At the r²SCAN+SOC level, Ga3AlAsN3 (Pm) shows an enthalpy of formation of -0.4 eV atom⁻¹.

According to rigid-ion Morse (force field), zinc zirconate (R-3) has a c44 of 34.65 GPa, a Hill-averaged Poisson ratio of 0.354, a vL (polycrystal) of 6.051 km/s, a polycrystalline shear wave velocity of 2.878 km/s and a ΘD (elastic) of 424.4 K.